a free-standing (-101) film of 8 cation layers cut from monoclinic (P21/c) HfO2, with 3 × (O replaced by NH) on each face per 35 Å² cell by r2SCAN+rVV10 (remark: the same calculation in HSE06 missed its lab check; sensitive to the arrangement of H; the k-mesh can miss a band edge) => ionisation energy (from the bulk band edge, mean of both faces) 5.44 eV
α-Al2O3 (R-3c), interstitial W, in its lowest form at each charge by r2SCAN (remark: the same atoms are lower as another defect; a doubtful state; not checked against measurements) => lowest principal value of the elastic dipole (positive if it expands the crystal) (charge +4, Fermi level at the valence band top) 27.7 eV, middle principal value of the elastic dipole (positive if it expands the crystal) (charge +4, Fermi level at the valence band top) 27.7 eV, highest principal value of the elastic dipole (positive if it expands the crystal) (charge +4, Fermi level at the valence band top) 66.8 eV
reaction cyclo[C(C(C)(CH))CHCHCCHCH]* → CHCHC(C(C)(CH))CHCHC* on Ru(10-11) by harmonic transition-state theory on rev-vdW-DF2 (remark: this method missed its lab check on barriers) => log10 of the forward rate constant in s⁻¹ (200 °C) 3.2, log10 of the forward rate constant in s⁻¹ (300 °C) 5.0, log10 of the forward rate constant in s⁻¹ (400 °C) 6.3, log10 of the backward rate constant in s⁻¹ (300 °C) 0.9
gas-phase dissociation LaCl3(NCMe)⁻ → LaCl3⁻ + MeCN, NCMe: acetonitrile by ωB97M-V//ωB97X-D3(BJ) (remark: not checked against measurements) => dissociation energy at 0 K 1.06 eV
O2 interstitial in amorphous InGaZnO4, void-adjacent site where it sits as triplet O2 in charge state 0, neither O bonded to a metal by HSE06 (remark: a learned potential made the glass; not checked against measurements, and a related check on crystals missed; one site in one model) => effective correlation energy U 0.93 eV
gas-phase reaction MoH2Cp2 + SiH3NHSiH3 → MoH(N(SiH3)2)Cp2 + H2, second reactant: a molecular model of an imide bridge; surface modeled: silicon nitride by transition-state theory with Eckart tunneling on r2SCAN-D4//ωB97X-D3(BJ) (remark: not checked against measurements) => log10 of the rate constant in cm³ molecule⁻¹ s⁻¹ (100 °C, high-pressure limit) -45.5, log10 of the rate constant in cm³ molecule⁻¹ s⁻¹ (200 °C, high-pressure limit) -39.1, log10 of the rate constant in cm³ molecule⁻¹ s⁻¹ (300 °C, high-pressure limit) -34.8, log10 of the rate constant in cm³ molecule⁻¹ s⁻¹ (400 °C, high-pressure limit) -31.8
porous low-k organosilicate glass (SiCOH) with two methyl groups per three Si atoms (simulated as Si27C18O45H54), reaction Si-O + HBr → Si-Br + H-O of one molecule with one Si-O bond, for one representative 1.62 Å Si–O bond, attacked Si coordinated by 4 O, leaving O by 2 Si, Si–O–Si angle 141° by r2SCAN+rVV10 (remark: this method missed its lab check on reaction energies; the glass is a bond-switching model) => free energy of reaction (each gas at 1 bar, 25 °C) 0.66 eV, free energy of reaction (each gas at 1 bar, 400 °C) 1.22 eV, free energy of reaction (each gas at 1 bar, 900 °C) 1.93 eV
β-Si3N4 (P63/m), Si on N's site, on the N site with 3 Si neighbours at a mean 1.73 Å, net spin 1 μB at charge 0 and 0 μB at charge -1, in a metastable form at charge -1 by HSE06 (remark: one charge is never the lowest (negative U); such values missed their lab check) => relaxation energy (charge 0, from the geometry of charge -1) 0.72 eV, Huang Rhys factor (charge 0, from the geometry of charge -1) 9.1, effective phonon energy (charge 0, along the 0/-1 configuration coordinate) 68 meV, relaxation energy (charge -1, from the geometry of charge 0) 0.73 eV, Huang Rhys factor (charge -1, from the geometry of charge 0) 9.1, effective phonon energy (charge -1, along the 0/-1 configuration coordinate) 69 meV
amorphous In-Ga-Zn oxide (In:Ga:Zn = 2:1:3), O atom (bonded to 2 In and 2 Zn; to 3 In and 2 Zn without the defect; 3.16 Å from the defect) at an O vacancy holding one H (charge -1; as H on metal; the missing O was bonded to 1 In and 2 Zn; nearest metals Zn at 1.9 Å, Zn at 2.2 Å, In at 2.4 Å, In at 2.8 Å and Zn at 3.1 Å) by LAK on r2SCAN geometries (remark: such values missed their lab check; a learned potential made the glass; it may ionize in a larger cell; metals trap two of the electrons, and in HSE06 such forms are almost never as stable as charge +1; the sign means little, as η is near 1) => quadrupole coupling C_Q of ¹⁷O 1.65 MHz
methylated amorphous SiO2 (a model of SiOCH), with 2.8 Si-CH3 and 1.4 OH per nm², reaction [C2H3O2]* + Hf(NMe2)4 → NMe2* + [C2H3O2]Hf(NMe2)3 (Hf(NMe2)4 = tetrakis(dimethylamido)hafnium) at a full inhibitor layer of acetic acid (bound by AcOH + OH* → C2H3O2* + H2O; 0.7 per nm²), 1.45 nm² cell, gas at 10 Pa by transition-state theory on ωB97M-V//r2SCAN+rVV10 (remark: not checked against measurements; a higher saddle may lie on the way; an unconfirmed saddle; one patch of a glass that a learned potential made; the by-product is still bonded; the slab may have a lower form; with estimated vibrations) => log10 of the net rate per site in s⁻¹, ignoring competing reactions (150 °C) -7.6, log10 of the net rate per site in s⁻¹, ignoring competing reactions (250 °C) -7.2, log10 of the net rate per site in s⁻¹, ignoring competing reactions (350 °C) -6.9
shorted metal-ferroelectric-metal structure of Pca2_1 Hf0.5Zr0.5O2(111) with Ru(0001) as top and bottom electrodes, 6 cation planes thick, ordered alloy, hcp Ru strained to fit the film, abrupt single-domain model, polarization counted from cubic fluorite, with 1/4 O added for each outermost cation at its top interface by TASK on r2SCAN+rVV10 geometries (remark: not checked against measurements; such voltages were far off in lab checks, mostly with the wrong sign) => built-in voltage (top electron barrier minus bottom, at zero displacement field) -0.01 V
CH4* → CH3* + H* over Rh(111) with a CH3 precoverage of 6.0 per nm², periodic surface cell of 1.01 square nanometres by r2SCAN+rVV10//rev-vdW-DF2 (remark: not checked against measurements; the search may have missed a lower arrangement of the layer; the slab's lower magnetic state isn't used) => reaction energy (each species adsorbed separately) 0.08 eV